crystal	symmetry	case	functional	remark	result
otherwise H-covered 4H-SiC(0001) with bilayer steps	-	reaction SiH2Cl* + H* → SiH2* + HCl(g) (elimination from an adsorbed fragment; the group's Cl leaves with the other site's H) at an atom of a step's edge and the lower terrace's nearest (C-SiH2Cl and Si-H), 2.62 nm² cell	HSE06-D3(BJ)//r2SCAN+rVV10	not checked against measurements; the reference surface relaxed to a lower form	reaction energy including product desorption 1.55 eV; reaction energy with products still adsorbed 1.34 eV; desorption energy of the gaseous product 0.21 eV
bare noncrystalline HfO2	-	HfCl4 adsorbed on a full inhibitor layer of (dimethylamino)trimethylsilane (bound by SiMe3(NMe2) → SiC3H9* + C2H6N*; 0.8 per nm²), 1.19 nm² supercell, gas pressure 10 Pa	transition-state theory on optB88-vdW//r2SCAN+rVV10	not checked against measurements; one patch of a glass that a learned potential made; with estimated vibrations	lg θeq for molecular adsorption at 250 °C, with no reactions considered 0.0
H2O2 + Y(OH)2(OY(OH)2(H2O))(H2O) = Y(OH)2(OOH)(H2O) + Y(OH)3(H2O) (aqueous, left to right)	-	1 M undissociated species in pure water, implicit solvent only	ωB97M-V/SMD//B3LYP-D4	checked against only a few measurements	reaction Gibbs energy ΔrG at 25 °C 26.4 kJ mol⁻¹; electronic reaction energy ΔE 34.8 kJ mol⁻¹
a-InGaZnO4	-	O atom (bonded to 3 In at 2.07 to 2.26 Å), defect-free, melt-quenched sample 7	HSE06 on r2SCAN geometries	such values missed their lab check; a learned potential made the glass	¹⁷O QCC (C_Q) 5.71 MHz
pair of neutral Cs and Pb atoms in vacuum	-	lowest electronic state found, relative to the separated-atom limit	scalar-relativistic CCSD(T)	not checked against measurements; lacks spin-orbit coupling, which matters here	interaction energy at a separation of 1.2 Å 174.0 eV; interaction energy at a separation of 1.3 Å 118.9 eV; interaction energy at a separation of 1.4 Å 82.66 eV; interaction energy at a separation of 1.5 Å 58.21 eV; interaction energy at a separation of 1.6 Å 41.32 eV; interaction energy at a separation of 1.8 Å 21.04 eV
Ta_Pt in PtSi(011) (Si-terminated, site depth 4.0 Å)	-	b < a < c setting	rev-vdW-DF2	-	signed vertical distance of Ta above the clean slab's top atoms -3.72 Å; deviation of the tantalum atom from the regular lattice position 0.31 Å; d_min(Ta–Si) 2.49 Å; d_min(Ta–Pt) 2.86 Å; Bader charge of the tantalum atom 0.99 e; maximum atomic displacement d_max in the host 0.20 Å
Y substitutional at the W site of freestanding single-layer 2H-WS2	-	-	rev-vdW-DF2	such values missed their lab check	(-/2-) double acceptor level above the valence band 1.88 eV; (-/2-) double acceptor level below the conduction band -0.02 eV; defect level ε(-1/-2) with respect to the vacuum level -4.04 eV
amorphous SiO2 of ordinary density, built by bond switching	-	one H2O molecule, at one cell's bottleneck, in a ring of 7 Si and 7 O atoms, centred 2.33 Å from the nearest atom of the undisturbed glass, closest contact H to O 1.80 Å	transition-state theory on r2SCAN+rVV10	not checked against measurements; the glass is a bond-switching model; uncertain by an order of magnitude or more; a real film may be far more permeable	decadic logarithm of the gas permeability coefficient in mol·m⁻¹·s⁻¹·Pa⁻¹ for that cell at infinite dilution and 200 °C -19.0; decadic logarithm of the gas permeability coefficient in mol·m⁻¹·s⁻¹·Pa⁻¹ for that cell at infinite dilution and 400 °C -17.8; decadic logarithm of the gas permeability coefficient in mol·m⁻¹·s⁻¹·Pa⁻¹ for that cell at infinite dilution and 900 °C -16.5
(0001) face of wurtzite-structure ZnO after hydroxylation, carrying 5.6 OH bridges per nm²	-	surface O atom (bonded to H and 2 Zn; accepting an H bond from O, donating an H bond to O; 0.2 Å above the adsorbate-free surface's top heavy atom; one of 2 alike) beside intact adsorbed EtOH, θ = 0.92 nm⁻²	HSE06 ΔSCF on r2SCAN+rVV10 geometries	the slab has an unscreened polarization field; the slab's own field lowers the top's lines by roughly 0.2 eV against the substrate's; at best metastable, as a reacted form is lower; a bond of the surface opens	O 1s binding energy (referenced to the vacuum level of the adsorbate-free surface, calibrated to one measured line) 533.87 eV; ΔEB(O 1s) relative to the substrate line 0.75 eV
β-Ga2O3	C2/m	F on O's site next to a vacancy of O, in the lowest form on its migration path	hybrid DFT (HSE06)	a rival form or path lies close; not checked against measurements	ΔV_rel (q = +1, EF = EV) -1.7 Å³; relaxation volume ΔV_rel of the +1 charge state, Fermi energy at the conduction band edge 5.7 Å³
gas-phase dissociative electron attachment e⁻ + HfCl4(OMe2) → HfCl3(OMe2)⁻ + Cl	-	-	B2GP-PLYP-D3(BJ)//ωB97X-D3(BJ)	not checked against measurements	0 K thermochemical threshold energy 4.38 eV
non-crystalline Si3N4 functionalized with NH2 at 4.3 groups/nm² and NH at 4.3 groups/nm²	-	F atom (in C4F5; bonded to C; F-C 1.37 Å; one of 3 alike) of reacted hexafluorobutadiene (split into C4F5 (on N) and F (on Si)), θ = 0.86 nm⁻²	HSE06 ΔSCF on r2SCAN+rVV10 geometries	not checked against measurements; one small patch, and a learned potential made the glass; the surface is metastable, as it has a lower form; other products may be lower; less sure, as electrons probably drifted into a level that the hole pulls down	ΔBE(F 1s) vs. F bonded to C at 1.35 Å in C4F6(g) -2.74 eV
van der Waals heterostructure of monolayer SnS2 on polar monolayer Ga2S3 (α-In2Se3 structure)	-	1×1/1×1 interface, polar sheet strained to commensurability, its P toward SnS2, contact on its CN = 4 side	r2SCAN+rVV10	not checked against measurements	E_VBM − E_vac(top) at 0.33 of the way from Γ to M -5.771 eV; fraction of the VBM state localized on layer 1 from the bottom 100 %; fraction of the VBM state localized on layer 2 from the bottom 0.00 %; conduction band minimum at M relative to the top vacuum level -5.158 eV; fraction of the CBM state localized on layer 1 from the bottom 2 %; fraction of the CBM state localized on layer 2 from the bottom 98 %
gas-phase reaction SiH2F2 → SiHF2 + H	-	-	ωB97M(2)//PBE0-D3(BJ)	not checked against measurements	molar enthalpy of reaction at 298 K 403.5 kJ mol⁻¹
zinc blende AlN with Zn on 16.7% of the cation sites and Zr on 16.7% of the cation sites	-	stress-free, one quasi-random Al32Zn8Zr8N48 cell	DFT (r2SCAN)	not checked against measurements	lattice parameter a 4.508 Å
the aqueous cleavage of the Si-O bond of SiF3-OSi(OH)3 (a cluster model of SiO2) by water (helped by HF)	-	3 further explicit waters, etchant at 1 mol/L, associative path	B3LYP-D4/C-PCM	this method missed its lab check	free energy rise between the two structures that determine the ωB97M-V barrier (25 °C) 51.9 kJ mol⁻¹
gas-phase dissociative electron attachment e⁻ + BCl2(dmae) → BCl2⁻ + dmae	-	dmae: 2-dimethylaminoethoxo	r2SCAN-D4//ωB97X-D3(BJ)	not checked against measurements	0 K thermochemical threshold energy 4.66 eV
gas-phase formation of Cu(SiCl3) and SiCl4 from CuCl and Si2Cl6 by silylation	-	-	transition-state theory with Eckart tunneling on CCSD(T)//ωB97X-D3(BJ)	not checked against measurements; overstated, as the saddle lies below the reactants; its basis overbinds saddles with such heavy atoms, so the barrier is probably too low	log10 rate constant (cm3 molecule-1 s-1, 100 °C, high-P limit) -12.5; log10 rate constant (cm3 molecule-1 s-1, 200 °C, high-P limit) -12.8; log10 rate constant (cm3 molecule-1 s-1, 300 °C, high-P limit) -13.0; log10 rate constant (cm3 molecule-1 s-1, 400 °C, high-P limit) -13.1
contact between two (111) faces of Al3Sc in the L12 structure with 8.1 nitrogen atoms per square nanometer in between	-	from bottom to top, no twist between close-packed directions, aligned leads	DFT (r2SCAN)	an idealized interface; a lower structure may exist	mean Bader net charge q of the N atoms in the interfacial layer -2.57 e; smallest distance between an nitrogen atom and any aluminum atom 1.99 Å; smallest distance between an nitrogen atom and any scandium atom 2.21 Å
electron-impact cracking of RuClBr2 gas to RuClBr⁺ + Br + 2e⁻	-	-	B2GP-PLYP-D3(BJ)//ωB97X-D3(BJ)	not checked against measurements	0 K thermochemical threshold energy 11.47 eV
decomposition of adsorbed CH2C(C)C(C)CHCHC to adsorbed CH2C(C)CCHCHC and adsorbed atomic carbon on the Ru(0001) surface	-	-	rev-vdW-DF2	-	breaking C–C bond length in the transition state 2.47 Å; absolute value of the transition-state imaginary frequency, frozen slab 24 1/cm; q_Bader(ads) at the TS -1.69 e; ZPE(TS) − ZPE(reactant state) -0.07 eV
gas-phase dissociation In(CH2Ph)Cl2⁺ → InCl2⁺ + CH2Ph	-	-	ωB97M-V//ωB97X-D3(BJ)	not checked against measurements	ΔE of dissociation at 0 K 2.02 eV
amorphous InZnO_x (In/Zn = 2/1)	-	In atom (with a share of the trapped electrons; neighbours O at 2.16, 2.17, 2.31 and 2.36 Å; nearest metal In at 3.04 Å; 2.89 Å from the defect) at interstitial H (charge -1; as a hydroxyl; nearest metals In at 2.3 Å, Zn at 2.3 Å, In at 2.4 Å, In at 2.5 Å and In at 2.9 Å)	r2SCAN ΔSCF	not checked against measurements; a learned potential made the glass; it may ionize in a larger cell; metals trap two of the electrons, and in HSE06 such forms are almost never as stable as charge +1; includes a lasting rearrangement of the glass; without the cell's charged background, about 0.2 eV higher per unit of positive charge	core-electron binding energy shift ΔCEBE of In 3d from the In mean in the defect-free film -0.65 eV
P-substituted SnO2 (P42/mnm, Sn-site dopant fraction x = 4.17%, N_P = 1.1×10²¹ cm⁻³)	-	periodic dopants in charge state q = 0, undoped lattice parameters from r2SCAN, w/o SOC	TASK on r2SCAN geometries	the same calculation in HSE06 missed its lab check	EF relative to the VB edge 3.520 eV; blue shift of the absorption edge 1.062 eV; optical (conductivity) effective mass of electrons 0.410 m_e; ħω_p 1.97 eV
the reaction Al(C2H5)2(acac)* → Al(C2H5)2* + acac* on Al/Ir-terminated IrAl(110)	-	acac: acetylacetonate	harmonic transition-state theory on r2SCAN+rVV10//rev-vdW-DF2	the same calculation in rev-vdW-DF2 missed its lab check on barriers; the barrier may be far too high, as the path may not begin at the reactant's lowest pose	base-10 logarithm of the per-site reverse rate constant in s⁻¹ at 300 °C and unit coverages 8.3; log10 of the reactive sticking probability at 300 °C 0.0
gaseous tBuI	-	name: tert-butyl iodide	r2SCAN-D4//ωB97X-D3(BJ)	this method's mean absolute error is over its lab check's limit	VIE 8.89 eV
an intermediate of the gas-phase ligand exchange TiCpCl3 + AlH3 → TiHCpCl2 + AlH2Cl	-	singlet, with both the old and the new bonds	ωB97X-D3(BJ)	-	entropy with respect to the infinitely separated reactants (298 K, 1 bar) -170.1 J/(mol K); additional inter-reactant Ti–Al bond distance 3.00 Å; bond order (Mayer) of the additional Ti···Al bonding interaction between the reactants 0.25; Hirshfeld partial charge summed over the first reactant's atoms 0.08 e
gaseous V(O)H2⁻	-	triplet, anion of: dihydridooxovanadium	ωB97X-D3(BJ)	-	Hirshfeld charge on V 0.02 e; Hirshfeld charge on O -0.50 e; Hirshfeld charge on each H atom -0.26 e; Hirshfeld spin population ρ_spin(V) 2.08; Hirshfeld spin population ρ_spin(O) -0.09; Hirshfeld ρs per H atom 0.00
a single Ir adatom on bare GaN(10-10)	-	-	HSE06+D3(BJ)//r2SCAN+rVV10	the same calculation in r2SCAN+rVV10 missed its lab check on metal adatoms	E_ads (vs. isolated atom, negative = bound) -3.557 eV
a 6-atom Cu cluster on monolayer MoS2	-	lowest form found, unreacted with the surface	HSE06+D3(BJ)//r2SCAN+rVV10	the same calculation in r2SCAN+rVV10 missed its lab check	energy per atom to break the cluster up completely into isolated adatoms on the surface 0.85 eV; per-atom atomization energy of the supported cluster, to free atoms and the bare surface 2.31 eV; ΔE of fission into supported clusters of size 4 and 2 2.23 eV
reaction NiCp2* → Ni(cyclo[CCHCHCHCH])(Cp)* + H* on Ni/Si-terminated NiSi(111) precovered with 2.6 H per nm²	-	slab cell with a surface area of 1.54 nm²	RPBE//rev-vdW-DF2	any barrier to entering the layer is left out	saddle-point energy with respect to the gaseous reactant 0.79 eV
V_O + H + F near the a-SiO2/a-InGaZnO4 interface (model 2)	-	d_int = 1.2 Å (in a-InGaZnO4, from interface #1)	HISS	one site in one model; not checked against measurements	binding energy (positive if bound) relative to a free H atom and a free F atom (Fermi level at the CBM of amorphous InGaZnO4) 6.95 eV